- Cl2 Nb1 S2 [No. 12], -2.4% [100] uniaxial strain, lateral dimensions fixed: GLLB-SC computed lowest direct bandgap 2.470 eV